[ωB97M-V/C-PCM//B3LYP-D4 with no outer waters] the aqueous equilibrium [WO(C6H4O2)(C6H5O2)(OH)] + C6H6O2 ⇌ [WO(C6H4O2)(C6H5O2)2] + H2O, ligand, in any protonation state: catecholate (remark: not checked against measurements, and ωB97M-V/SMD's mean absolute error on binding constants is 9.3 log units): log10 of the equilibrium constant at 25 °C = -2.4